| formula | space group | case | theory | remark | a$_{iso}$(⁹¹Zr) [MHz] |
|---|---|---|---|---|---|
| monoclinic ZrO$_{2}$ | #14 | complex of an O vacancy and a Zr vacancy (VO–VZr), charge -1, spin 1/2, on the O site with 3 Zr at a mean 2.09 Å, about C1 symmetry, nucleus: Zr with 7 O at 2.04 to 2.28 Å, 4.55 Å from the atom with the most spin | PBEsol on HSE06 geometries | this charge is never the stable one; the isotropic part is numerically unsure by about 3 MHz; the isotropic part lacks core polarization | -2.44 |